compound & space group & case & theory & remark & result \\
\hline
near-interface H interstitial at Al₂O₃ on In₀.₅Ga₀.₅As(110) & - & 0.2 Å into the amorphous Al2O3 from interface 2, the lower (110) face of In0.5Ga0.5As against Al2O3, bonded to 1 As at charge +1, bonded to 1 Al + 1 Ga at charge -1 & TASK & one site in one model; includes a wider rearrangement of the stack; the H stays a proton, with its electrons on the stack's own atoms; the same calculation in HSE06 missed its lab check & effective U for charge state 0 -1.42 eV \\
amorphous oxide of In and Zn in the atomic ratio 1:2 & - & O atom (bonded to 1 In and 2 Zn at 1.92 to 2.08 Å), quenched, defect-free, sample ID 4 & HSE06 on r²SCAN geometries & such values missed their lab check; a learned potential made the glass & ¹⁷O quadrupole coupling constant (C_Q) 4.81 MHz \\
Ge-Ge bond-breaking attack of NH₂O⁻(aq) on the GeH(GeH₃)₂-GeH₃ cluster model of germanium & - & 3 additional explicit water molecules, 1 M etchant, direct pathway without adduct formation & ωB97M-V/SMD//B3LYP-D4 & this method missed its lab check; ωB97M-V's barriers for Ge and SiGe are far above those from measured etch rates & ΔG‡ component at 25 °C from the electronic energy in vacuum 84.9 kJ/mol; solvation contribution to the Gibbs free energy of activation (implicit solvent, 25 °C) -1.9 kJ/mol; ΔZPVE term in ΔG‡ (25 °C) -9.5 kJ/mol; thermal enthalpy contribution to ΔG‡ at 25 °C 2.0 kJ/mol; −TΔ‡S (25 °C) 49.8 kJ/mol \\
zircon (ZrSiO₄) & - & (P_Si–N_O) defect complex, charge +1, spin 1/2, about Cs symmetry, nucleus: O with 1 Si at 1.63 Å and 2 Zr at 2.12 to 2.32 Å, 2.82 Å from the atom with the most spin, mean of 2 alike & r²SCAN on HSE06 geometries & - & net spin within the atom's Voronoi cell 0.026 electrons \\
substrate-free HfO₂ film with a thickness of 6 cation layers, cut parallel to the (010) plane of the polar Pca21 crystal & - & Ps ∥ c, 2×1 supercell, clean faces, 1 Ti-for-Hf substitution(s) per 53 Å², located in the middle layers & one-shot HSE06 on r²SCAN+rVV10 orbitals and geometries & not checked against measurements; the k-mesh can miss a band edge & surface ionization energy, face with the higher undoped-film vacuum level 8.94 eV; ionization energy of the face with the lower pre-doping vacuum level 8.89 eV; electron affinity of the surface that had the higher vacuum level before doping 4.24 eV; electron affinity at the face with the lower vacuum level before doping 4.19 eV; computed E_gap (counting any surface states) 4.70 eV \\
tetragonal (P42/nmc) HfO2 with Ca on 3.12% of the cation sites and W on 3.12% of the cation sites & - & stress-free, one quasi-random Hf30CaWO64 cell & HSE06 on r²SCAN+rVV10 geometries & the same calculation in r2SCAN+rVV10 missed its lab check & energy difference from the polar Pca2_1 phase, E − E(Pca2_1) 50.0 meV per formula unit \\
pristine palladium (111) substrate & - & surface Pd atom (bonded to 9 Pd, and to Si of the adsorbate; level with the adsorbate-free surface's top heavy atom; one of 2 alike) beside reacted SiHCl3 (split into Cl3Si (on Pd) and H (on Pd)), 0.95 nm⁻² coverage & PBEsol ΔSCF on r²SCAN+rVV10 geometries & its lab check passed, but had no case like this; other products may be lower & binding energy of the Pd 3d5/2 photoemission line (zero at the Fermi level, calibrated using one measured line) 335.34 eV; palladium 3d5/2 core-electron binding energy shift (ΔCEBE) from the same level in the substrate 0.26 eV \\
additional Cd atom in porous low-k organosilicate (SiCOH) containing two CH3 groups for every three Si & - & 0 charge state, average over supercells & r2SCAN & the glass is a bond-switching model & Cd Bader charge, initial configuration of migration 0.07 e; total spin magnetic moment at the initial NEB endpoint 0.0 μ_B; nearest-neighbor distance of Cd in the initial state of migration 3.31 angstrom; glass strain energy at the initial minimum of the migration path 0.00 eV \\
clean InP(110) slab & - & C atom (in C2H6In; bonded to 3 H and In; C-In 2.23 Å) of reacted InMe3 (split into C2H6In (on In and P) and CH3 (on P)), 0.68 nm⁻² coverage & r²SCAN on r²SCAN+rVV10 geometries & other products may be lower & atoms-in-molecules (AIM) charge on C in the ground state -0.34 e; C Bader charge (core-hole state, incl. hole charge) -1.22 e; number of electrons gained by the adsorbate on core-hole formation from Bader analysis, which overestimates the charge transfer 0.33 \\
o-phase Hf₀.₅Zr₀.₅O₂(100) on an amorphous SiO₂ layer & - & Zr atom (bonded to 6 O at 2.03 to 2.49 Å and 1 N at 2.06 Å; bonded to the added N; 1.4 Å into the orthorhombic Hf0.5Zr0.5O2 from the interface) at an O vacancy with added N (charge -1; 0.3 Å into the orthorhombic Hf0.5Zr0.5O2 from the interface) in a stack & r²SCAN ΔSCF on HSE06 geometries & atoms' shifts narrowly missed their lab check; one small model of the interface; the alloy is an ordered stand-in & Zr 3d XPS shift relative to the mean line of pristine orthorhombic Hf₀.₅Zr₀.₅O₂ -0.56 eV \\
Ni3Si & Pm-3m & Be migration by the vacancy mechanism, on Ni's site, paired with a vacancy of Ni & r2SCAN & - & beryllium Bader net charge in the minimum-energy state 1.55 e; magnetic moment of Be in the lowest-energy state 0 μ_B; ΔV_rel (ground state) -5.5 Å3; minimum Be-Ni distance in the ground state 2.32 angstrom; minimum Be-Si distance in the ground state 2.52 angstrom \\
bare Rh(111) & - & ordered monolayer of the carboxylic acid C13H23F3O2 (R-COOH → RCOO* + ½ H2, R = 12,12,12-trifluorododecyl), 3.22 molecules per nm², 1 per cell & rev-vdW-DF2 & - & tail gauche bond count 0 per cell; average number of bonds to the surface 2 per molecule; mean bond length between adsorbate O and surface Rh 2.08 angstrom \\